Calculated properties

| Formula | Space group | System | Method | Remark | Result |
|---|---|---|---|---|---|
| cubic Li3SbS4 | No. 217 | - | HSE | - | calculated band gap 3.00 eV |
| KRhSe2 | R-3m | - | GGA-PBE | - | volumetric mass density 5.32 g/cm³; E_coh per atom 3.68 eV/atom |
| YMg3 | Pm-3m | - | r²SCAN | - | enthalpy of formation -0.07 eV/atom |
| CuSbSCl2 | Cmc21 | - | HSE06+D3 | - | volume per atom 20.9 Å3/atom |
| monoclinic BaMg5P4 | No. 13 | - | HSE | - | calculated minimum direct band gap 2.19 eV |
| tetragonal PrFe2Si2 | No. 139 | spin-unpolarized | r²SCAN | - | enthalpy of formation -0.42 eV/atom |
| monoclinic Li5VO4F | No. 8 | - | r²SCAN | - | volume per atom 9.0 Å3/atom |
| rhombohedral Ga4SnTe4Se | No. 160 | - | r2SCAN+rVV10 | - | net spin moment 0.00 μB/atom |
| orthorhombic RbNaCdTe2 | No. 66 | - | HSEsol | - | volume per atom 35.0 Å3/atom |
| RbCoCrCl6 | Cm | - | r2SCAN+U | - | net spin moment 0.67 μB/atom |
| monoclinic Tl2BiInO4 | No. 15 | - | r²SCAN | - | net spin moment 0.00 μB/atom |
| EuOs2Ge2 | I4/mmm | - | r²SCAN | - | enthalpy of formation -0.34 eV/atom |
| hexagonal HgP2 | No. 186 | - | optB86b-vdW | - | volume per atom 23.0 Å3/atom |
| orthorhombic Na5TlO4 | No. 59 | - | r²SCAN | - | enthalpy of formation -1.32 eV/atom |
| ilmenite-type NaMnCl3 | - | - | r2SCAN+U | - | calculated band gap 4.54 eV |
| monoclinic CaAl2O4 | No. 11 | - | r²SCAN | - | bulk modulus B 156 GPa |
| tetragonal Ba2LuO3F | No. 129 | - | HSEsol | - | calculated minimum direct band gap 4.74 eV; volumetric mass density 7.01 g/cm³; energy above the lowest-energy combination of other phases -11 meV/atom |
| orthorhombic CsMnFeF6 | No. 74 | - | r2SCAN+U | - | volumetric mass density 3.98 g/cm³; energy above the lowest-energy combination of other phases -18 meV/atom |
| Mo3Se3I | R-3 | - | r²SCAN | - | volumetric mass density 6.63 g/cm³; energy above the lowest-energy combination of other phases -5 meV/atom; E_coh per atom 4.26 eV/atom; DOS(EF) 0.41 per eV per atom |
| monoclinic ZnCo(SeO3)2 | No. 5 | - | r2SCAN+U | - | net spin moment 0.00 μB/atom |
| orthorhombic Lu4W3Mo3O24 | No. 18 | - | r²SCAN | - | enthalpy of formation -2.77 eV/atom |
| rhombohedral B3C2N3 | No. 160 | - | GGA-PBE | - | bulk modulus B 380 GPa |
| orthorhombic LiScBr4 | No. 26 | - | r2SCAN+rVV10 | - | volumetric mass density 3.88 g/cm³; energy above the lowest-energy combination of other phases 24 meV/atom; E_coh per atom 3.82 eV/atom |
| rutile MnF2 | P42/mnm | - | r2SCAN+U | - | net spin moment 0.00 μB/atom |
| rhombohedral ScZrN2 | No. 166 | - | the RPA on formation and cohesion (on PBE's orbitals) | - | ACFDT-RPA formation energy -1.96 eV/atom; RPA cohesive energy 6.75 eV/atom |
| Mn6Fe3Ga | I41md | - | r²SCAN | - | enthalpy of formation -0.01 eV/atom |
| TlNdS2 | R-3m | (0001) surface, another cut | r²SCAN | may be polar | surface energy γ 0.77 J/m² |
| orthorhombic RbAcCdTe3 | No. 63 | - | HSE | - | calculated minimum direct band gap 2.43 eV |
| KBiTe2 | R-3m | - | HSE | - | calculated minimum direct band gap 1.89 eV |
| monoclinic K2OsBr6 | No. 14 | - | r2SCAN+rVV10 | - | volumetric mass density 4.65 g/cm³; energy above the lowest-energy combination of other phases -38 meV/atom; E_coh per atom 3.20 eV/atom |
| Mn2TaAl | Fm-3m | - | r²SCAN | - | volume per atom 14.5 Å3/atom |
| AgMnFeO4 | P2/c | - | r2SCAN+U | - | max. atomic moment 3.97 μB; magnetization 0.00 T; FM stabilisation energy against the most favourable competing order -24 meV per magnetic atom |